hexagonal boron nitride, B-site vacancy, at the measured lattice, charge 0, spin 1/2, about C2v symmetry, nucleus: B with 3 N at 1.41 to 1.45 Å, 1.41 Å from the atom with the most spin, mean of 2 alike by hybrid DFT (HSE06) (remark: may be spin-contaminated; in a test radical the isotropic part was over 25% off the all-electron value) → principal ¹¹B hyperfine coupling constant of smallest magnitude 1.27 MHz, middle ¹¹B hyperfine tensor eigenvalue (ordered by magnitude) -15.1 MHz, boron-11 HFC principal value (largest in magnitude) -21.4 MHz, core spin-polarisation contribution to the ¹¹B Fermi contact term 0.49 MHz